Calculated properties

crystal	symmetry	system	theory	remark	EA [eV]	measured
ordered Hf0.5Zr0.5O2	#12	(100) surface plane, thickness t = 11.8 Å	PBE	doubtful: the cell's symmetry or starting geometry may have kept it from a lower structure	3.15	-
rock-salt sodium chloride	#225	(001) surface plane, thickness t = 11.2 Å	vdW-DF-cx	-	1.15	NaCl (Fm-3m): electron affinity = 0.5 eV
BiSb (bismuth antimonide)	-	(11-20) surface slab, slab thickness of about 9 Å	PBEsol	-	4.08	-
ordered AlP0.5As0.5	#156	(11-20) surface plane, thickness t = 4.0 Å	PBE	-	3.72	-
wurtzite gallium phosphide	#186	(11-20) surface plane, thickness t = 7.7 Å	HSE06@PBE	-	3.54	GaP (zincblende, F-43m): electron affinity = 3.65 eV (300 K)
MoSeTe	P-3m1	sheet, 2 layers	HSE06@PBE	-	3.22	-
WMoSe4	Pmmn	sheet, 2 layers	PBE	-	3.84	-
RbAlO2 (rubidium aluminate)	#33	(100) surface plane, thickness t = 8.5 Å	PBEsol	-	0.70	-